Calculated properties

crystal, space group, case, measured, functional, remark, result
SrCa2Cu2, P4/mbm, "potassium-on-strontium substitution (K_Sr), 1 out of 6", -, r2SCAN, -, ΔE_sub 0.83 eV
Mn2CrGeN(1 0 0) slab, I4/mcm, 5.2 Å thick film, -, PBEsol, -, WF 3.88 eV
β-WB, Cmcm, "Ag substituting for W, 1 in 14", -, r2SCAN+SOC, doubtful: it includes the strain energy of another functional's geometry, ΔE_sub 3.16 eV
In3GaSe4, P-6m2, "antimony-on-selenium substitution (Sb_Se) (site 1 of 4), 1 out of 24", -, vdW-DF2, -, calculated HOMO-LUMO energy gap ΔEHL 0.000 eV
Li2MnBr2Cl2, Pmm2, -, -, SCAN, -, max. atomic spin moment ms 4.525 μB
chalcopyrite cadmium silicon phosphide(1 1 0) slab, -, 10.0 Å thick film, -, r2SCAN+D4, -, ionisation energy 5.62 eV
wurtzite-derived beryllium silicon nitride, -, "indium-on-silicon substitution (In_Si), 1 out of 8", -, r2SCAN+D3(BJ), doubtful: it includes the strain energy of another functional's geometry, ΔE_sub 6.80 eV
Mg3TiRh4, R-3m, -, -, PBEsol, -, stiffness matrix element C33 263.7 GPa; stiffness matrix element C44 68.17 GPa; Hill-averaged Poisson ratio 0.293; polycrystalline P-wave velocity 5.663 km s⁻¹; polycrystalline transverse sound velocity 3.064 km s⁻¹; Debye temperature from elastic wave velocities 417.9 K
Ba2SrRuSb2O6, P-3m1, -, -, BLYP, -, average DOS within approximately ±0.4 eV of the Fermi level 0.345 states/eV per atom
Sc2Br2Cl, C2/m, "neutral Sc interstitial, 30-atom cell", -, r2SCAN+D3(BJ), -, maximum host-atom displacement 0.206 Å
Ba5Bi3, P63/mcm, -, "a = 10.13, c = 7.79 Å (Mn5Si3 type, X-ray diffraction)", r2SCAN, -, lattice parameter a 10.27 Å; unit cell dimension c 7.975 Å
HfTiZn2, P4/mmm, "neutral Ti-on-Zn antisite, 32-atom cell, from the pure elements", -, r2SCAN+D3(BJ)-ATM, -, defect formation energy 0.73 eV